Computed values

Compound  Space group  System  Functional  Remark  Surface energy σ [J m⁻²]
Sn2Pb2Pd  #13  (100)-oriented surface, 6.0 Å film  PBEsol  doubtful: it includes the strain energy of another functional's geometry  0.29